Crystal; Case; Theory; Remark; Result
TiO2:Sb,N (rutile, 1 Sb_Ti + 1 N_O in 8 f.u.); Imm2 symmetry, lowest in energy of the configurations tested, relaxed at zero stress, axes as in ideal rutile (a ≤ b); PBEsol on r2SCAN+rVV10 geometries; not checked against measurements; "a-axis Born effective charge averaged over the N atoms -2.56 e; average Born effective charge of N along the b axis -2.56 e; average Born effective charge of N along the c axis -5.09 e; a-axis Born effective charge averaged over the O atoms -2.94 e; average Born effective charge of O along the b axis -2.94 e; average Born effective charge of O along the c axis -3.51 e"
rutile TiO2 with 2 O replaced by N, plus 1 O vacancy, per 8 formula units; Imm2 symmetry, lowest in energy of the configurations tested, relaxed at zero stress, axes as in ideal rutile (a ≤ b); PBEsol on r2SCAN+rVV10 geometries; not checked against measurements; "a-axis Born effective charge averaged over the N atoms -3.02 e; average Born effective charge of N along the b axis -3.02 e; average Born effective charge of N along the c axis -4.53 e"